{"compound": "calcium iron selenide (Ca4FeSe5)", "space_group": "R-3m", "method": "DFT-r2SCAN", "density [g/cm³]": 4.15, "energy above competing phases [meV/atom]": 79, "cohesive energy [eV/atom]": 4.43}